First-principles data

Task: estimate the RPBE//r2SCAN+rVV10 result for initially bare Mo(211), after adsorbing 4.1 Br per nm² (0.97 nm² cell) (remark: r2SCAN+rVV10 missed its lab check on level shifts; r2SCAN+rVV10's magnetism here may be an artefact).
Answer: Φ 4.50 eV and work function shift with respect to the unmodified surface 0.56 eV

Task: estimate the harmonic transition-state theory on r2SCAN+rVV10//rev-vdW-DF2 result for the reaction Al(C2H5)3* → Al(C2H5)2* + C2H5* on Al/Ir-terminated IrAl(110) precovered with 15.6 Ir per nm² (1.02 nm² cell) (remark: the same calculation in rev-vdW-DF2 missed its lab check on clean surfaces' barriers; no saddle, as the path falls straight to the products; may be too fast, as any rise to the separated fragments isn't counted).
Answer: common logarithm of the reaction probability per molecule striking the surface from the gas at 300 °C 0.0